formula, system, functional, remark, result
amorphous In-Ga-Zn oxide (In:Ga:Zn = 1:2:1), "O atom (bonded to 1 In and 2 Ga; 3.16 Å from the defect) at interstitial H (charge -1; as a hydroxyl; nearest metals Zn at 2.5 Å, Zn at 2.5 Å, Ga at 2.6 Å, Ga at 2.6 Å and Ga at 2.9 Å)", r2SCAN meta-GGA, "such values missed their lab check; a learned potential made the glass; metals trap two of the electrons, and in HSE06 such forms are almost never as stable as charge +1; includes a lasting rearrangement of the glass", ¹⁷O quadrupole coupling C_Q (eQV_zz/h) 6.35 MHz; η (EFG) 0.19
a-InGaZnO (In:Ga:Zn = 1:4:1), "O atom (bonded to 3 Ga; 2.71 Å from the defect) at interstitial H (charge +1; as a hydroxyl; nearest metals Ga at 2.3 Å, In at 2.5 Å, In at 2.5 Å, Ga at 2.6 Å and Ga at 2.8 Å)", HSE06 on r2SCAN geometries, such values missed their lab check; a learned potential made the glass, ¹⁷O quadrupole coupling C_Q (eQV_zz/h) 6.37 MHz
amorphous indium-zinc oxide (1:3 In:Zn), "O atom (neighbours Zn at 1.95 Å (which has 4 O), Zn at 2.03 Å (5 O), Zn at 2.11 Å (4 O), In at 2.19 Å (5 O); 1.75 Å from the defect) at an O vacancy (charge +2; the missing O was bonded to 1 In and 2 Zn; nearest metals Zn at 2.2 Å, In at 2.2 Å, Zn at 2.2 Å, Zn at 2.5 Å and Zn at 2.8 Å)", HSE06 on r2SCAN geometries, "such values missed their lab check; a learned potential made the glass; the sign means little, as η is near 1", ¹⁷O quadrupole coupling C_Q (eQV_zz/h) 2.95 MHz; η (EFG) 0.95
amorphous In-Ga-Zn oxide (In:Ga:Zn = 2:3:1), "O atom (bonded to 1 In and 2 Ga; 3.11 Å from the defect) at an O vacancy (charge +2; the missing O was bonded to 2 In, 1 Ga and 1 Zn; nearest metals In at 2.3 Å, In at 2.6 Å, Zn at 2.7 Å, Ga at 2.7 Å and In at 3.4 Å)", HSE06 on r2SCAN geometries, such values missed their lab check; a learned potential made the glass, ¹⁷O quadrupole coupling C_Q (eQV_zz/h) 5.04 MHz
Ga2O3 in the amorphous phase, "O atom (bonded to 3 Ga; 3.46 Å from the defect) (the lower in coupling of 2 such) at interstitial H (charge +1; as a hydroxyl; nearest metals Ga at 2.4 Å, Ga at 2.4 Å, Ga at 2.5 Å, Ga at 2.5 Å and Ga at 2.6 Å)", LAK on r2SCAN geometries, such values missed their lab check; a learned potential made the glass, ¹⁷O quadrupole coupling C_Q (eQV_zz/h) 4.73 MHz
a-InGaZnO (In:Ga:Zn = 1:1:2), "O atom (bonded to 2 Ga and 1 Zn; 3.81 Å from the defect) at an O vacancy holding one H (charge +1; as H on metal; the missing O was bonded to 1 In and 2 Zn; nearest metals Zn at 1.9 Å, Zn at 1.9 Å, In at 2.8 Å, Ga at 3.2 Å and Ga at 3.4 Å)", HSE06 on r2SCAN geometries, such values missed their lab check; a learned potential made the glass, ¹⁷O quadrupole coupling C_Q (eQV_zz/h) 5.73 MHz
a-InGaZnO (In:Ga:Zn = 3:1:1), "O atom (bonded to 1 In and 2 Ga; 3.92 Å from the defect) at an O vacancy with one H 3.6 Å away (charge -1; as H on metal; the missing O was bonded to 2 In and 1 Zn; the metals nearest to the vacant site are In at 1.6 Å, In at 2.1 Å, In at 2.2 Å, Zn at 2.6 Å and Zn at 3.1 Å)", HSE06 on r2SCAN geometries, "such values missed their lab check; a learned potential made the glass; it may ionize in a larger cell; metals trap two of the electrons, and in HSE06 such forms are almost never as stable as charge +1", ¹⁷O quadrupole coupling C_Q (eQV_zz/h) 3.41 MHz
amorphous gallium-zinc oxide (1:5 Ga:Zn), "O atom (bonded to 1 Ga and 3 Zn; 3.05 Å from the defect) at an O vacancy (charge +2; the missing O was bonded to 1 Ga and 2 Zn; nearest metals Zn at 2.0 Å, Zn at 2.7 Å, Ga at 2.7 Å, Zn at 2.8 Å and Zn at 3.0 Å)", r2SCAN meta-GGA, such values missed their lab check; a learned potential made the glass; includes a lasting rearrangement of the glass, ¹⁷O quadrupole coupling C_Q (eQV_zz/h) 1.88 MHz; η (EFG) 0.83
amorphous indium-zinc oxide (5:1 In:Zn), "O atom (bonded to 2 In and 2 Zn; 3.90 Å from the defect) at interstitial H (charge +1; as a hydroxyl; nearest metals Zn at 2.5 Å, In at 2.6 Å, In at 2.6 Å, In at 3.0 Å and Zn at 3.2 Å)", LAK on r2SCAN geometries, such values missed their lab check; a learned potential made the glass, ¹⁷O quadrupole coupling C_Q (eQV_zz/h) 2.09 MHz
amorphous Ga-Zn oxide (Ga:Zn = 5:1), "O atom (bonded to 3 Ga; 1.68 Å from the defect) at interstitial H (charge +1; as a hydroxyl; nearest metals Ga at 2.3 Å, Ga at 2.4 Å, Ga at 2.7 Å, Ga at 2.9 Å and Ga at 3.0 Å)", HSE06 on r2SCAN geometries, such values missed their lab check; a learned potential made the glass, ¹⁷O quadrupole coupling C_Q (eQV_zz/h) 3.93 MHz
amorphous gallium-zinc oxide (2:1 Ga:Zn), "O atom (bonded to 1 Ga and 2 Zn; 2.91 Å from the defect) at an O vacancy with one H 2.3 Å away (charge -1; as H on metal; the missing O was bonded to 2 Ga and 1 Zn; the metals nearest to the vacant site are Zn at 1.2 Å, Ga at 1.7 Å, Ga at 2.5 Å, Ga at 3.0 Å and Ga at 3.1 Å)", HSE06 on r2SCAN geometries, such values missed their lab check; a learned potential made the glass; metals trap two of the electrons, ¹⁷O quadrupole coupling C_Q (eQV_zz/h) 4.62 MHz
amorphous Ga-Zn oxide (Ga:Zn = 1:2), "O atom (bonded to 2 Ga and 1 Zn; 2.62 Å from the defect) at interstitial H (charge -1; as H on metal; nearest metals Zn at 1.7 Å, Ga at 1.7 Å, Ga at 2.7 Å, Zn at 2.8 Å and Zn at 3.1 Å)", HSE06 on r2SCAN geometries, such values missed their lab check; a learned potential made the glass; usually not the lowest form at this charge, ¹⁷O quadrupole coupling C_Q (eQV_zz/h) 5.88 MHz